| crystal | space group | system | functional | atomic spin population (Voronoi partitioning) [electrons] |
|---|---|---|---|---|
| baddeleyite-type HfO₂ | - | S–Ta complex (S_O–Ta_Hf), charge 0, spin 1/2, on the O site with 3 Hf at a mean 2.08 Å, about C1 symmetry, nucleus: Hf with 7 O at 2.04 to 2.24 Å, 3.35 Å from the atom with the most spin | r2SCAN on HSE06 geometries | 0.014 |
| corundum (Al₂O₃) | - | Ni interstitial, charge +3, spin 1/2, about Ci symmetry, nucleus: Ni with 6 O at 1.85 to 1.98 Å and 2 Al at 2.27 to 2.28 Å, part of the defect and with the most spin | DD-PBE0 on HSE06 geometries | 0.840 |
| HfSiO₄ | #141 | Al–Ti complex (Al_Si–Ti_Hf), charge +2, spin 3/2, about C1 symmetry, nucleus: Hf with 8 O at 2.05 to 2.31 Å, 4.05 Å from the atom with the most spin | r2SCAN on HSE06 geometries | -0.013 |
| 3C-SiC | F-43m | N on C's site next to a vacancy of Si, 3C polytype, charge -1, spin 1, about C3v symmetry, nucleus: Si with 4 C at 1.88 to 1.89 Å, 4.66 Å from the atom with the most spin, mean of 6 alike | DD-PBE0 on HSE06 geometries | 0.004 |